We ran DFT (r2SCAN) on LiCaSb (Pnma) and found that its largest ωLO among the polar modes is 361 cm^-1.
We ran DFT (r2SCAN) on SrB5O7F3 (Cmc21) and found that its Sr-projected ⟨ωph⟩ is 144 cm^-1, its B-projected ⟨ωph⟩ is 896 cm^-1, its O-projected ⟨ωph⟩ is 600 cm^-1 and its F-projected ⟨ωph⟩ is 350 cm^-1.
When CrGe2F6 (C2/c) is calculated with r2SCAN+U+rVV10 (remark: has imaginary modes), the most negative phonon frequency is -158 cm^-1, the highest phonon frequency ω_max is 586 cm^-1 and the maximum ωLO(Γ) is 586 cm^-1.
We ran DFT (r2SCAN) on Ba8ZrTi7O24 (I4mm) and found that its Δa/a (%) per 1% ΔV/V is 0.14 and its percentage change in lattice constant c for a volume change of 1% is 0.71.
We ran PBEsol + spin-orbit coupling on GaHf2 (No. 140) and found that its electrical resistivity along the a axis at 300 K is 52 micro-ohm cm and its ρ (I ∥ c) at 300 K is 23 micro-ohm cm.
We ran HSE06 + spin-orbit coupling on electrons in Sc2TeO6 (P321) and found that its Seebeck coefficient α for a doping density of 1e+18/cm³ at 300 K is -481 μV K⁻¹, its Seebeck coefficient α for a doping density of 1e+19/cm³ at 300 K is -286 μV K⁻¹, its Seebeck coefficient α for a doping density of 1e+20/cm³ at 300 K is -115 μV K⁻¹ and its Seebeck coefficient α for a doping density of 1e+21/cm³ at 300 K is -32 μV K⁻¹.
We ran HSE06 + spin-orbit coupling on NiP2Se6 (C2) and found that its intrinsic carrier concentration ni at T = 300 K is 5.9e+14 cm^-3, its intrinsic carrier concentration ni at T = 600 K is 5.2e+17 cm^-3 and its intrinsic carrier concentration ni at T = 900 K is 8e+18 cm^-3.
When Ag2PdPt3S8 (No. 10) is calculated with DFT (r2SCAN) (remark: without LO-TO splitting), the top zone-centre optical mode is 379 cm^-1.
We ran r2SCAN + spin-orbit coupling on holes in the valence band of BaFeH8Mg2 (No. 164) (remark: The holes are so heavy that they may hop rather than move in bands, which the calculation assumes) and found that its Seebeck coefficient α for a doping density of 1e+18/cm³ at 600 K is 835 μV K⁻¹, its Seebeck coefficient α for a doping density of 1e+19/cm³ at 600 K is 637 μV K⁻¹, its Seebeck coefficient α for a doping density of 1e+20/cm³ at 600 K is 438 μV K⁻¹ and its Seebeck coefficient α for a doping density of 1e+21/cm³ at 600 K is 238 μV K⁻¹.
We ran DFT (r2SCAN) on BiCuO3 (No. 62) and found that its energy above the convex hull is 28 meV atom⁻¹, its cohesive energy is 3.90 eV atom⁻¹, its mass density is 7.38 g cm⁻³ and its ΔEf with SOC is -0.869 eV atom⁻¹.
When electrons as charge carriers in AlO3Rb3 (No. 12) is calculated with HSE06 + spin-orbit coupling, the Seebeck coefficient α for a doping density of 1e+18/cm³ at 900 K is -517 μV K⁻¹, the Seebeck coefficient α for a doping density of 1e+19/cm³ at 900 K is -321 μV K⁻¹ and the Seebeck coefficient α for a doping density of 1e+20/cm³ at 900 K is -142 μV K⁻¹.
When electrons as charge carriers in Ag4CaF6 (No. 1) is calculated with r2SCAN + spin-orbit coupling (remark: The undoped crystal's own electrons and holes change the coefficient by 10 μV/K or more up to 10¹⁸ per cm³ at 900 K, and the second set's often at heavier doping and lower temperature too. Those values hang on the gap, and on giving electrons and holes the same relaxation time. r2SCAN usually makes a gap too narrow. HSE06 gives these bands a gap of 2.35 eV), the maximum S²σ/τ at 300 K is 3.2 ×10¹⁰ W/(m K² s), the maximum S²σ/τ at 600 K is 8.7 ×10¹⁰ W/(m K² s) and the maximum S²σ/τ at 900 K is 16 ×10¹⁰ W/(m K² s).